First-principles data

Calculations on Li4Fe3CoO8 (R-3m) with vdW-DF-C09 yield a net magnetization of 0.77 μ_B/atom.